{"compound": "gaseous V(O)Et3", "system": "name: triethyloxovanadium", "method": "ωB97X-D3(BJ)", "V-O distance [Å]": 1.555, "V-C distance (center to ligand) [Å]": 2.001, "smallest C-V-C angle [degrees]": 110, "largest C-V-C angle [degrees]": 112, "smallest C-V-O angle [degrees]": 107, "largest C-V-O angle [degrees]": 108}